Computed values

Ba0.714Sr1.286In2O5 [Ima2], random alloy by HSE => calculated electronic band gap E$_{g}$ with SOC included 2.28 eV, calculated minimum direct band gap 2.28 eV, calculated bowing constant of the band gap -0.10 eV
CuAl(Te$_{1-x}$S$_{x}$)$_{2}$ (x = 0.75) [I-42d], random-alloy phase by HSE => calculated electronic band gap E$_{g}$ with SOC included 2.32 eV
Cu$_{x}$Ag$_{1-x}$AlSe$_{2}$ (x = 0.625) [I-42d], random-alloy phase by HSE => calculated electronic band gap E$_{g}$ with SOC included 2.19 eV, calculated bowing constant of the band gap 0.34 eV
TiTaO$_{4}$ [Cmmm] by r²SCAN => calculated electronic band gap E$_{g}$ with SOC included 0.00 eV